DFT results

Compound; Symmetry; Case; Method; Remark; Result
FeCo5; P-6m2, #187; -; DFT-PBEsol; -; average volume per atom 10 Å3/atom
W3MoS7Te; Cm, #8; 2D sheet, 2 layers; PBE+D3(BJ); -; calculated E_gap 1.1 eV
Mo2S3Se; Cm, #8; 2D sheet, 1 layer; rVV10; doubtful; E_vac − E_CBM 4.3 eV
E-phase TiNiSi (100) surface; -; 9.1 Å film; DFT-r2SCAN; doubtful: it includes the strain energy of another functional's geometry; γ_surf 2.9 J/m^2
Ge2Si3; C2/m, #12; neutral Si-site vacancy (site 2 of 3), 30-atom cell, Si-rich; DFT-PBEsol; doubtful; E_form 1.9 eV
Na3AsS4; P-421c; -; DFT-PBEsol; -; electron band mass 0.57 mₑ
LaYO2H2; P4/nmm, #129; -; MACE-MPA-0 (machine-learned potential); -; "polycrystalline shear modulus in the Voigt-Reuss-Hill approximation 58.31 GPa; aggregate Young's modulus Y (VRH) 148.3 GPa; c11 182.1 GPa; c12 71.99 GPa; c13 68.69 GPa; c33 191.5 GPa"
TaNb7N8; Fmm2; neutral N vacancy (site 3 of 3), 32-atom cell; DFT-PBEsol; doubtful; density of states within about 0.4 eV of the Fermi energy 0.255 states/eV per atom